Calculated properties

| Crystal | Symmetry | Case | Theory | Remark | Result |
|---|---|---|---|---|---|
| PdTa2Te6 | C2/m | neutral Te vacancy (site 1 of 3), 27-atom cell | r2SCAN+rVV10 | - | average outward displacement of the defect's nearest neighbors 0.122 Å; greatest distance moved by any host atom 0.268 Å |
| Mg3Cd3Zn2O8 | C2/m | neutral O vacancy (site 3 of 4), 32-atom cell | hybrid DFT (HSE06) | - | average outward displacement of the defect's nearest neighbors -0.010 Å; greatest distance moved by any host atom 0.221 Å |
| TlCrC2O6 | R-3 | neutral O vacancy, 30-atom cell | DFT (r2SCAN) | - | average outward displacement of the defect's nearest neighbors -0.337 Å; greatest distance moved by any host atom 0.510 Å |
| MgCdZn6S8 | P-42m | neutral S vacancy (next to 1 Cd and 3 Zn), 32-atom cell | DFT (r2SCAN) | - | average outward displacement of the defect's nearest neighbors -0.180 Å; greatest distance moved by any host atom 0.953 Å |
| Y8As4PSe3 | R-3m | neutral P-on-As antisite (site 1 of 2), 32-atom cell | DFT (r2SCAN) | - | average outward displacement of the defect's nearest neighbors -0.039 Å; greatest distance moved by any host atom 0.039 Å |
| Ta-V compound Ta4V3 | P6/mmm, #191 | neutral missing vanadium atom, periodic cell with 28 atoms | DFT (r2SCAN) | doubtful: the result may have an error that comes from the set-up or the analysis | average outward displacement of the defect's nearest neighbors -0.076 Å |
| Co-Ni-Cu compound Co4NiCu3 | R-3m, #166 | neutral missing Co atom (next to 6 Co, 4 Cu and 2 Ni), periodic cell with 32 atoms | DFT (r2SCAN) | - | average outward displacement of the defect's nearest neighbors -0.030 Å; greatest distance moved by any host atom 0.055 Å |
| TiFeCoGa | F-43m | neutral Fe-on-Co antisite, 32-atom cell | DFT (r2SCAN) | - | average outward displacement of the defect's nearest neighbors -0.014 Å; greatest distance moved by any host atom 0.021 Å |
| AgBGeO4 | I-4, #82 | neutral missing B atom, periodic cell with 28 atoms | DFT (r2SCAN) | - | average outward displacement of the defect's nearest neighbors 0.306 Å; greatest distance moved by any host atom 0.599 Å |
| titanium palladium silicide TiPd5Si | P4/mmm, #123 | neutral antisite Pd on the Ti sublattice, periodic cell with 28 atoms | DFT (r2SCAN) | - | average outward displacement of the defect's nearest neighbors 0.027 Å; greatest distance moved by any host atom 0.053 Å |
| Ti-Co-Cu compound Ti4CoCu3 | I4mm, #107 | neutral missing Ti atom (site 2 of 3), periodic cell with 32 atoms | DFT (r2SCAN) | - | average outward displacement of the defect's nearest neighbors -0.090 Å; greatest distance moved by any host atom 0.363 Å |
| barium molybdenum telluride BaMo6Te8 | R-3, #148 | neutral missing Te atom (4-fold site), periodic cell with 30 atoms | DFT (r2SCAN) | - | average outward displacement of the defect's nearest neighbors 0.035 Å; greatest distance moved by any host atom 0.178 Å |
| Rh-Au-Cu compound RhAuCu4 | F-43m, #216 | neutral antisite Cu on the Rh sublattice, periodic cell with 24 atoms | DFT (r2SCAN) | - | average outward displacement of the defect's nearest neighbors -0.011 Å; greatest distance moved by any host atom 0.071 Å |
| lithium copper chloride Li3CuCl4 | R3m, #160 | neutral missing Cu atom, periodic cell with 32 atoms | DFT (r2SCAN) | - | average outward displacement of the defect's nearest neighbors 0.038 Å; greatest distance moved by any host atom 0.081 Å |
| platinum tin telluride PtSnTe | Pca2_1, #29 | neutral missing Sn atom, periodic cell with 24 atoms | DFT (r2SCAN) | - | average outward displacement of the defect's nearest neighbors -0.006 Å; greatest distance moved by any host atom 0.340 Å |
| ordered Hg0.25Zn0.75S | Pm, #6 | neutral missing S atom (site 4 of 4), periodic cell with 32 atoms | hybrid DFT (HSE06) | - | average outward displacement of the defect's nearest neighbors -0.175 Å; greatest distance moved by any host atom 0.753 Å |